r²SCAN-D4//ωB97X-D3(BJ) gives the product-side complex on the gas-phase ligand-exchange pathway from HfH3Cl + SiH4 to HfH4 + SiH3Cl (spin-zero state) (remark: not checked against measurements) a H_rel (298 K, separated reactants as zero) of 87.6 kJ mol⁻¹.

HSE06 on r²SCAN geometries predicts that an O atom (bonded to 2 In and 2 Zn; 3.63 Å from the defect) at interstitial H (charge +1; as a hydroxyl; nearest metals In at 2.6 Å, Ga at 2.6 Å, In at 2.7 Å, In at 3.1 Å and In at 3.2 Å) in amorphous InGaZnO_x (In/Ga/Zn molar ratio 2/1/3) (remark: such values missed their lab check; a learned potential made the glass; includes a lasting rearrangement of the glass; the sign means little, as η is near 1) has a nuclear quadrupole coupling constant C_Q of ¹⁷O of -1.86 MHz.

PBEsol on HSE06 geometries gives Os on Hf's site in monoclinic HfO2 (P21/c) (charge -3, spin 1/2, about C1 symmetry, nucleus: Hf with 7 O at 2.05 to 2.21 Å, 3.52 Å from the atom with the most spin, mean of 2 alike) (remark: hardly checked against measurements for such a metal; this charge is never the stable one; the isotropic part lacks core polarization) an isotropic hyperfine coupling constant of ¹⁷⁷Hf of 11.2 MHz and a ¹⁷⁷Hf anisotropic hyperfine parameter b (A∥ = a + 2b) of 0.79 MHz.

HISS gives oxygen vacancy with incorporated hydrogen near the interface between amorphous HfO2 and the amorphous SiO2 beneath it (a-SiO2 side of interface 1, d = 0.8 Å) (remark: one site in one model; not checked against measurements) a H binding energy at fixed charge state q = +1 (free-atom reference, positive = bound) of 3.50 eV, a H binding energy at fixed charge state q = 0 (free-atom reference, positive = bound) of 0.34 eV and a hydrogen binding energy (positive when bound, relative to the free atom) for a midgap Fermi level in amorphous HfO2 of 2.38 eV.

DD-PBE0 gives interstitial H in amorphous In-Ga oxide (In:Ga = 1:1) (180-atom sample no. 7, Fermi level at the conduction band minimum, against ½H2) (remark: a learned potential made the glass; not checked against measurements) a formation energy at the most stable site in charge state -1 (hydride only at charge -1) of 0.41 eV.

PBEsol on HSE06 geometries predicts that the Ge-F pair (Ge_Y–F_O) in bixbyite Y2O3 (charge -1, spin 1/2, on the Y site with 6 O at a mean 2.28 Å, about C1 symmetry, nucleus: O with 1 Ge at 1.92 Å and 3 Y at 2.26 to 2.42 Å, 1.92 Å from the atom with the most spin) has a ¹⁷O hyperfine coupling (Axx + Ayy + Azz)/3 of -1.24 MHz, an electron–nuclear dipolar coupling constant T for ¹⁷O (A∥ = A_iso + 2T) of -6.74 MHz, a ¹⁷O quadrupole coupling constant of -2.93 MHz and a Voronoi spin population of the atom of 0.051 electrons.

r2SCAN meta-GGA predicts that diffusion of the pair of substitutional Sn and a vacancy on Si sites in bulk fluorite NiSi2 (remark: not checked against measurements) has an activation energy for migration of 1.49 eV.

DFT-LDA predicts that vanadium- and lithium-doped TiO2 anatase (3 V and 1 Li in place of titanium in 16 formula units) (lowest-energy configuration found, zero stress, space group P1, axes of the ideal anatase cell with a ≤ b) (remark: the same calculation in PBEsol on the r2SCAN+rVV10 structure missed its lab check) has an a-axis high-frequency permittivity ε∞ of 6.90, a b-axis optical permittivity of 6.70 and a high-frequency dielectric constant along c of 6.29.

LAK on r²SCAN geometries predicts that an O atom (bonded to 2 In and 2 Ga; 3.38 Å from the defect) at interstitial H (charge +1; as a hydroxyl; nearest metals Ga at 2.4 Å, Ga at 2.5 Å, Ga at 2.9 Å, Ga at 2.9 Å and In at 3.4 Å) in amorphous In-Ga-Zn oxide (In:Ga:Zn = 2:3:1) (remark: such values missed their lab check; a learned potential made the glass) has a nuclear quadrupole coupling constant C_Q of ¹⁷O of -3.63 MHz.

r²SCAN+rVV10 predicts that GaN:Zn,Sn (8.33 and 8.33 cat%, respectively), layered hexagonal structure with the layers fixed flat (fully relaxed, single Ga40Zn4Sn4N48 SQS) has a cell volume normalized per cation site of 22.87 Å3 and a c/a axial ratio of 1.425.

r²SCAN+rVV10 gives H2O2 adsorbed on the hydroxylated bixbyite In2O3 (111) surface (3.4 bridging OH nm⁻²) (coverage 0.56 × 10¹⁴ cm⁻², molecular state) a surface deformation energy of 0.16 eV, an adsorbate distortion energy of 0.14 eV, an interaction energy between the deformed adsorbate and the deformed surface of -1.82 eV, a ΔEc,nl on adsorption (nonlocal dispersion term) of -0.19 eV, a ΔE_ZPE on adsorption of 0.06 eV and a highest normal-mode wavenumber of the adsorbate in the harmonic approximation of 2962 cm-1.

PBEsol on r²SCAN+rVV10 geometries gives a SrTiO3-based perovskite alloy with 1 Ba on the Sr sublattice and 1 Zr on the Ti sublattice per 8 formula units (one quasi-random cell, stress-free, space group R3, pseudocubic axes a ≤ b ≤ c) (remark: not checked against measurements) a mean Ti Born charge Z* parallel to a of 6.58 e, an average Z*bb(Ti) of 6.58 e, an avg. Ti Born effective charge (BEC, cc component) of 6.58 e, a mean Zr Born charge Z* parallel to a of 6.61 e, an average Z*bb(Zr) of 6.61 e and an avg. Zr Born effective charge (BEC, cc component) of 6.61 e.